DFT results

With PBEsol, we obtain for BaO<sub>2</sub> [#141] (remark: doubtful) an electronic density of states near the Fermi level (within about 0.2 eV) of 1.604 states/eV per atom.
Calculations on In<sub>2</sub>Al<sub>4</sub>As<sub>3</sub>Bi<sub>3</sub> [#156] (on the lattice of In2Al4As3Sb3) with PET-OMAD-S+D3(BJ) (machine-learned potential) yield a Hill-averaged shear modulus G<sub>H</sub> of 20.11 GPa, a Hill-averaged Young's modulus of 54.58 GPa, a C<sub>11</sub> of 90.95 GPa, a C<sub>12</sub> of 50.53 GPa, a C<sub>13</sub> of 44.38 GPa and a C<sub>33</sub> of 113.8 GPa.
Calculations on BaLiBi [#194] (+1.8% shear strain between [0001] and [1-100]) with PBEsol yield an orientationally averaged effective hole mass (harmonic average) of 0.107 m_e, a total energy per atom referenced to zero strain of 0.851 meV atom⁻¹ and a τ<sub>shear</sub> of 0.466 GPa.
With PET-MAD-S 1.6 (machine-learned potential), we obtain for HfNb<sub>3</sub>Si<sub>2</sub>Ge<sub>2</sub> [#6] an incompressibility of 160 GPa.
With r2SCAN, we obtain for Pd<sub>2</sub>Ni<sub>3</sub>In<sub>2</sub> [#12] a Debye temperature from elastic constants of 272.9 K.
With TASK, we obtain for SrHfPb<sub>2</sub>O<sub>6</sub> [#99] a calculated energy gap of 1.32 eV.
Calculations on MgLi<sub>2</sub>GeS<sub>4</sub> [#121] (on the lattice of MgLi2SnS4) with HSE06 yield a calculated min. direct gap of 3.650 eV.
Calculations on W<sub>3</sub>OsS<sub>4</sub> [#2] with HSE06 yield a calculated energy gap of 0.00 eV.